DFT results

formula & space group & method & result \\
\hline
Al$_{5}$Zn$_{3}$Sr$_{2}$ & Ibam, No. 72 & r²SCAN & unscreened Drude plasma energy 5.08 eV; minimum unscreened plasma energy over polarizations 4.87 eV; lowest plasmon energy 12.62 eV; total solar absorptance of an opaque surface 40 %; T$_{vis}$ of a 10 nm film 22 %; width of the photon-energy range with hyperbolic dispersion 0.00 eV \\
Ir$_{2}$RhV$_{3}$ & P4/mmm, No. 123 & r²SCAN & unscreened Drude plasma energy 6.04 eV; minimum unscreened plasma energy over polarizations 5.23 eV; lowest plasmon energy 12.15 eV; total solar absorptance of an opaque surface 36 %; T$_{vis}$ of a 10 nm film 10 %; width of the photon-energy range with hyperbolic dispersion 0.00 eV \\
Ni$_{2}$CoTi & P4/mmm, No. 123 & r²SCAN & unscreened Drude plasma energy 3.21 eV; minimum unscreened plasma energy over polarizations 3.03 eV; lowest plasmon energy 11.22 eV; total solar absorptance of an opaque surface 37 %; T$_{vis}$ of a 10 nm film 8 %; width of the photon-energy range with hyperbolic dispersion 0.00 eV \\
AuIrTi$_{6}$ & Pm-3, No. 200 & r²SCAN & unscreened Drude plasma energy 3.06 eV; lowest plasmon energy 14.09 eV; plasmonic figure of merit −ε′/ε″ at 633 nm 0.41; total solar absorptance of an opaque surface 38 %; T$_{vis}$ of a 10 nm film 23 %; average interband contribution to Im(ε) in the 800–2500 nm range 53 \\
Cu$_{4}$RhSc & F-43m, No. 216 & r²SCAN & unscreened Drude plasma energy 3.90 eV; lowest plasmon energy 7.72 eV; total solar absorptance of an opaque surface 37 %; T$_{vis}$ of a 10 nm film 17 %; average interband contribution to Im(ε) in the 800–2500 nm range 44 \\
Zn$_{3}$Cu$_{2}$Sr & Cmcm, No. 63 & r²SCAN & unscreened Drude plasma energy 4.54 eV; minimum unscreened plasma energy over polarizations 4.20 eV; lowest plasmon energy 11.24 eV; plasmonic figure of merit −ε′/ε″ at 633 nm 1.3; total solar absorptance of an opaque surface 27 %; T$_{vis}$ of a 10 nm film 40 % \\
CoThC$_{2}$ & Amm2, No. 38 & r²SCAN & unscreened Drude plasma energy 3.02 eV; minimum unscreened plasma energy over polarizations 2.62 eV; lowest plasmon energy 16.03 eV; total solar absorptance of an opaque surface 55 %; T$_{vis}$ of a 10 nm film 27 %; width of the photon-energy range with hyperbolic dispersion 0.00 eV \\
AuCuIrMg$_{3}$Y$_{3}$ & P-6, No. 174 & r²SCAN & unscreened Drude plasma energy 3.45 eV; minimum unscreened plasma energy over polarizations 2.73 eV; lowest plasmon energy 13.03 eV; plasmonic figure of merit −ε′/ε″ at 633 nm 0.38; total solar absorptance of an opaque surface 36 %; T$_{vis}$ of a 10 nm film 28 % \\
GaMgYLa & F-43m, No. 216 & r²SCAN & unscreened Drude plasma energy 2.75 eV; lowest plasmon energy 12.16 eV; total solar absorptance of an opaque surface 43 %; T$_{vis}$ of a 10 nm film 17 %; average interband contribution to Im(ε) in the 800–2500 nm range 29 \\
PtNi$_{2}$V & I4/mmm, No. 139 & r²SCAN & unscreened Drude plasma energy 3.96 eV; minimum unscreened plasma energy over polarizations 3.61 eV; lowest plasmon energy 22.40 eV; plasmonic figure of merit −ε′/ε″ at 633 nm 0.06; total solar absorptance of an opaque surface 33 %; T$_{vis}$ of a 10 nm film 8 % \\
Ga$_{7}$AuLa$_{2}$ & P4mm, No. 99 & r²SCAN & unscreened Drude plasma energy 3.26 eV; minimum unscreened plasma energy over polarizations 2.57 eV; lowest plasmon energy 13.66 eV; plasmonic figure of merit −ε′/ε″ at 633 nm 0.17; total solar absorptance of an opaque surface 35 %; T$_{vis}$ of a 10 nm film 17 % \\
Sn$_{3}$Pd$_{4}$MgSr$_{2}$ & P-4m2, No. 115 & r²SCAN & unscreened Drude plasma energy 4.56 eV; minimum unscreened plasma energy over polarizations 3.83 eV; lowest plasmon energy 11.39 eV; plasmonic figure of merit −ε′/ε″ at 633 nm 1.0; total solar absorptance of an opaque surface 34 %; T$_{vis}$ of a 10 nm film 48 % \\